Simulation summary

DFT (r2SCAN) run on alpha-quartz SiO2 [P3221], interstitial Pt, charge +2 (remark: such values missed their lab check) finished: initial-state O 1s binding-energy shift from the perfect crystal (one atom 2.0 Å from the defect's centre, the lower in value of 2 sorts there) = 3.55 eV, initial-state O 1s binding-energy shift from the perfect crystal (one atom 2.0 Å from the defect's centre, the higher in value of 2 sorts there) = 4.07 eV, initial-state O 1s binding-energy shift from the perfect crystal (one atom 2.1 Å from the defect's centre) = 3.87 eV, initial-state O 1s binding-energy shift from the perfect crystal (one atom 2.2 Å from the defect's centre) = 3.48 eV, initial-state O 1s binding-energy shift from the perfect crystal (one atom 2.8 Å from the defect's centre, the lower in value of 2 sorts there) = 1.82 eV, initial-state O 1s binding-energy shift from the perfect crystal (one atom 2.8 Å from the defect's centre, the higher in value of 2 sorts there) = 2.00 eV
DFT (r2SCAN) run on MoSi2 [I4/mmm], (110) surface, C11b structure, 15.8 Å slab, relaxed in the 1×1 cell, cut between atomic planes 2.26 Å apart, with Mo and Si outermost on both sides, for the Mo atom 2.27 Å below the outermost atom finished: outward displacement from the bulk site = -0.02 Å, lateral displacement from the bulk site = 0.00 Å, Bader charge = 0.12 e, shortest Mo-Si distance = 2.59 Å
hybrid DFT (HSE06) run on wurtzite AlN with B on 12.5% of the cation sites and La on 12.5% of the cation sites, stress-free, one quasi-random Al36B6La6N48 cell finished: longitudinal sound speed along c at open circuit = 8.87 km/s
LAK on r²SCAN geometries run on InGaZnO₄ in the amorphous state, O atom (bonded to 1 In and 3 Zn; 3.04 Å from the defect) at an O vacancy holding one H (charge +1; as H on metal; the missing O was bonded to 1 Ga and 3 Zn; nearest metals Zn at 1.8 Å, Zn at 1.9 Å, Zn at 2.6 Å, Ga at 3.0 Å and In at 3.4 Å) (remark: such values missed their lab check; a learned potential made the glass) finished: quadrupole coupling C_Q of ¹⁷O = -1.87 MHz
r²SCAN+rVV10 run on Hf adatom on freestanding h-BN monolayer with a one-ring, six-atom pore, 6 rim atoms each bonded to one H (remark: not checked against measurements; a trap on the path costs more to leave; assumes that the spin changes freely) finished: barrier to pass through the sheet from where it lands = 0.32 eV
PBE0-D3(BJ) run on gaseous MgCp2(PMe3) finished: shortest Mg-C distance (centre to ligand) = 2.368 Å, longest Mg-C distance (centre to ligand) = 2.495 Å, Mg-P distance (centre to ligand) = 2.651 Å, intrinsic atomic orbital charge on the central Mg = 1.69 e, Bader charge on the central Mg = 1.71 e
a collision-limit estimate on ωB97M(2)//PBE0-D3(BJ) with Lindemann falloff run on gas-phase reaction CH2CHNH2 → CH2CHNH + H (remark: not checked against measurements) finished: log10 of an upper bound on the rate constant in s⁻¹ (300 °C, in 100 Pa of N2) = -17.7
binary-encounter-Bethe (BEB) theory on Hartree-Fock orbitals with an ωB97M-V threshold run on gaseous HfCp(OH)2, name: (cyclopentadienyl)dihydroxohafnium (remark: not checked against measurements; Hartree-Fock's electronic state may differ from DFT's) finished: peak total electron-impact ionization cross section = 18.8 Å², electron energy at the peak of the ionization cross section = 76 eV
LAK + defect scattering theory run on PtAl2 [Fm-3m], Al on Pt's site (remark: not checked against measurements; spin-orbit coupling would change it) finished: residual resistivity in the dilute limit = 4.14 μΩ cm per at.%
CCSD(T)//ωB97X-D3(BJ) run on reaction CoH(CO)₂(g) + e⁻ → Co(CO)₂⁺(g) + H(g) + 2e⁻ (remark: not checked against measurements) finished: thermochemical threshold energy at 0 K = 9.14 eV
RPBE on r²SCAN geometries run on Pt [Fm3̄m, #225], (111) coherent twin boundary, 2% in-plane biaxial tension (strain) (remark: not checked against measurements) finished: fault energy = 164 mJ/m²
RPBE run on Pd at the Cu(111)/TiN(111) coincidence interface with N-terminated TiN, solute coverage 1 atom per 0.66 nm², 4:3 coincidence cell, 30° rotation, TiN strained -2.4% and -2.4% (remark: not checked against measurements; an idealized interface, with no sites tried inside the TiN) finished: segregation energy from a substitutional site in bulk Cu (negative if bound) (most stable site) = -0.03 eV
ωB97X-D3(BJ) run on gaseous GaMe2(NMe3), name: dimethyl(trimethylamine)gallium finished: zero-point energy = 5.313 eV
scalar-relativistic r²SCAN run on an isolated pair of neutral Br and I atoms, lowest electronic state found, head-on collision, by centre-of-mass energy (remark: not checked against measurements) finished: distance of closest approach (at 1 eV) = 1.995 Å, distance of closest approach (at 3 eV) = 1.906 Å, distance of closest approach (at 10 eV) = 1.732 Å, distance of closest approach (at 30 eV) = 1.506 Å, distance of closest approach (at 100 eV) = 1.208 Å, distance of closest approach (at 300 eV) = 0.936 Å
DFT (r2SCAN) run on wurtzite GaN with 8.33% Ca and 8.33% Ti on the cation sublattice, (0001) film, in-plane biaxial strain +2%, a single quasi-random Ga₄₀Ca₄Ti₄N₄₈ configuration (remark: not checked against measurements) finished: lattice constant a = 3.311 Å, lattice constant c = 5.145 Å
RPBE//r²SCAN+rVV10 run on Si(001)-(2×1) with its surface layer replaced by Ge, otherwise H-covered, reaction SiHCl* → Si* + HCl(g) (elimination from an adsorbed fragment; the group's Cl leaves with one of its own H atoms) bridging neighbouring atoms of two dimers in one row (Ge and Ge), 2.36 nm² surface cell (remark: not checked against measurements) finished: activation barrier = 2.36 eV, reverse barrier (from the adsorbed products) = 0.80 eV
HSE06-D3(BJ)//r²SCAN+rVV10 run on amorphous Al2O3 with 7.2 OH per nm², reaction Ru(C6H6)(chd) → Ru(C6H6)* + chd (with further changes of bonds; Ru(C6H6)(chd) = (benzene)(1,3-cyclohexadiene)ruthenium), 1.11 nm² cell (remark: r2SCAN+rVV10 missed its lab check on barriers; a lower path may exist; crowded by its periodic images; one patch of a glass that a learned potential made; other bonds change too; the slab has a lower form) finished: transition-state energy (relative to the separated reactants) = 1.29 eV
rev-vdW-DF2 run on pristine Ag(111), ordered monolayer of the thiol C8H18S (R-SH → RS* + ½ H2, R = octyl), areal density 4.63 nm⁻², 1-molecule supercell (remark: this kind of calculation missed its lab check; without the metal adatoms that real thiolates bind) finished: monolayer thickness (from the uncoated surface's top atom to the molecules', not counting H) = 10.5 Å
rev-vdW-DF2 run on clean Si(111)-2×2 with adatoms, band of the symmetric B-H stretch of BH2 bonded to Si (one mode per cell) at the reacting site after the step BH3(g) → BH2* + H* (at an adatom and the nearest rest atom (bare Si and bare Si)), 1.5 nm² cell (remark: not checked against measurements; the product may have lower forms) finished: infrared intensity (per cell, field normal to the surface) = 20 km/mol
B2GP-PLYP-D3(BJ)//ωB97X-D3(BJ) run on cleavage of the ScBr₂–NH₂ bond in gas-phase ScBr₂(NH₂) (remark: not checked against measurements) finished: bond dissociation energy at 0 K = 4.47 eV
ωB97M-V/C-PCM//B3LYP-D4 run on the aqueous cleavage of the Ge-Si bond of GeH2(SiH3)-SiH3 (a cluster model of SiGe) by water (helped by H3PO4), 3 further explicit waters, etchant at 1 mol/L, direct path with no adduct (remark: this method missed its lab check; the change with temperature is unreliable; ωB97M-V's barriers for Ge and SiGe are far above those from measured etch rates) finished: log10 of the Eyring rate per bond in s⁻¹ (80 °C, 1 mol/L of etchant) = -20.6, log10 of the Eyring rate per bond in s⁻¹ (160 °C, 1 mol/L of etchant) = -16.1
B3LYP-D4/C-PCM with no outer waters run on aqueous [Sc(HO2)(OH)(H2O)4]⁺, distorted pentagonal bipyramidal, singlet, ligand bound by 1 O and 1 OH, protonated at coordinated O; ligand, in any protonation state: peroxide finished: O-H bond length of the most positive H = 0.970 Å, zero-point energy = 329.3 kJ/mol, coordination number of Sc = 7
RPBE + Boltzmann transport with electron-phonon scattering run on Cu3Au-type Ir₃Nb (remark: the same calculation in r2SCAN missed its lab check on Hall coefficients for a constant mean free path) finished: ordinary weak-field Hall coefficient at 295 K (negative if electron-like) = 5.87 ×10⁻¹⁰ m³/C, phonon-limited Hall mobility at 295 K = 68 cm²/(V s)
r²SCAN-D4//ωB97X-D3(BJ) run on ionizing electron collision that splits a free SCl molecule to give Cl + S⁺ + 2e (remark: not checked against measurements) finished: thermochemical threshold energy at 0 K = 13.45 eV